DFT results

Calculations on the (10-11) surface plane of Pt-Cu compound PtCu4 (space group R-3m, #166) (slab thickness = 4.5 Å) with revPBE (remark: doubtful: the k-mesh, or the interpolation on it, may be too coarse) yield a density of states within about 0.2 eV of the Fermi level of 0.388 states/eV per atom. Calculations on the (001) surface plane of Pt-Al compound Pt2Al9 (space group P21/c, #14) (slab thickness = 4.4 Å) with DFT (PBEsol) yield a density of states within about 0.2 eV of the Fermi level of 0.472 states/eV per atom. Calculations on the (110) surface plane of TiWGe2Si2 (space group F222, #22) (slab thickness = 8.2 Å) with DFT (PBEsol) yield a density of states within about 0.2 eV of the Fermi level of 0.583 states/eV per atom. Calculations on the (100) surface plane of orthorhombic nickel monogermanide (slab thickness = 7.9 Å) with DFT-LDA yield a density of states within about 0.2 eV of the Fermi level of 0.548 states/eV per atom. Calculations on an isolated sheet of Mn2FeO6 (manganese iron oxide) (space group Cmce, #64) (1L) with PBE+D3(BJ) (remark: not the ground state) yield a density of states within about 0.2 eV of the Fermi level of 0.546 states/eV per atom, a spin polarisation near the Fermi level of -100 % and a largest spin moment on one atom of 2.783 μB. With vdW-DF-C09, we obtain for the (11-20) surface plane of TiNbCN (space group R3m, #160) (slab thickness = 7.7 Å) (remark: doubtful) a density of states within about 0.2 eV of the Fermi level of 0.448 states/eV per atom. Calculations on a slab model of the (101) surface of BaMn2P2 (barium manganese phosphide) (approximately 11 Å thick) with DFT (PBE) yield a density of states within about 0.2 eV of the Fermi level of 0.677 states/eV per atom, a spin polarisation near the Fermi level of -37.75 % and a largest spin moment on one atom of 2.807 μB. Calculations on Hf2ZrSe4Te2 (space group C2/m, #12) with r²SCAN+rVV10 yield a density of states within about 0.2 eV of the Fermi level of 0.097 states/eV per atom. Calculations on the (11-20) surface plane of Ru-Ir compound RuIr (space group P-6m2, #187) (slab thickness = 9.6 Å) with DFT (PBE) yield a density of states within about 0.2 eV of the Fermi level of 1.414 states/eV per atom. With DFT-LDA, we obtain for the (11-20) surface plane of WC-type niobium(III) nitride (space group P-6m2, #187) (slab thickness = 7.3 Å) a density of states within about 0.2 eV of the Fermi level of 0.545 states/eV per atom. With DFT (PBE), we obtain for the (100) surface of IrCoNiSi6 (space group Imm2) (5.7 Å film) a density of states within about 0.2 eV of the Fermi level of 0.419 states/eV per atom. Calculations on the (100) surface plane of Ti2BC (space group P21/m, #11) (slab thickness = 13.1 Å) with rev-vdW-DF2 yield a density of states within about 0.2 eV of the Fermi level of 0.297 states/eV per atom.